monoclinic Hf3SiO8 [C2/m], biaxial ε_∥ = +2%, (010) plane by GGA-PBE (remark: doubtful) => energy relative to the unstrained structure 9.534 meV/atom
rhombohedral Pt3SSe5 [R3], biaxial ε_∥ = +1.5%, (0001) plane by PBE+D3(BJ) => energy relative to the unstrained structure 5.359 meV/atom, mean biaxial stress (tension positive) 2.900 GPa
TiSiC2 [R3m], +2.4% uniaxial strain along [0001] by PET-OMAD-S (machine-learned potential) => energy relative to the unstrained structure 6.478 meV/atom, uniaxial stress σ (positive in tension) 7.344 GPa
vacancy-ordered double perovskite Cs2SnCl6 [Fm-3m], -3% biaxial strain in the (110) plane, other dimensions held by PET-OMAD-S (machine-learned potential) => energy relative to the unstrained structure 5.304 meV/atom, mean biaxial stress (tension positive) -1.006 GPa
cubic potassium tantalate [Pm-3m], biaxial ε_∥ = -1%, (001) plane by r²SCAN => energy relative to the unstrained structure 4.531 meV/atom, mean biaxial stress (tension positive) -5.471 GPa
monoclinic GaAl5Sb3As3 [Pm], uniaxial strain ∥ [001]: +1.5%, transverse dimensions constant by GGA-PBEsol => energy relative to the unstrained structure 2.081 meV/atom, uniaxial stress σ (positive in tension) 1.739 GPa
orthorhombic GaAlNP [Pmm2], biaxial ε_∥ = -2%, (001) plane by GGA-PBEsol => energy relative to the unstrained structure 6.782 meV/atom, mean biaxial stress (tension positive) -3.537 GPa
orthorhombic PbSnSSe [Pmm2], biaxial ε_∥ = -1.5%, (001) plane by GGA-PBE => energy relative to the unstrained structure 3.892 meV/atom, mean biaxial stress (tension positive) -1.393 GPa